DFT results

| formula | symmetry | system | theory | remark | result |
|---|---|---|---|---|---|
| indium gallium zinc oxide | R3m, No. 160 | Mn-for-Zn substitution | DD-RSH-CAM | this charge state isn't settled | distance from the Mn atom to its nearest neighbour, O (charge +5) 1.71 Å; displacement of the Mn atom from the lattice site (charge +5) 0.11 Å |
| PbZrO3 | Pbam | Mn on Zr's site | DFT-HSE06 | - | distance from the Mn atom to its nearest neighbour, O (charge -2) 2.08 Å; displacement of the Mn atom from the lattice site (charge -2) 0.12 Å |